With r2SCAN, we obtain for a slab model of the (10-11) surface of Fe4Ni (thickness ≈ 8 Å, indexed as {733} in the underlying cubic cell, Cu substituted for the outermost Fe) a work function of 4.34 eV.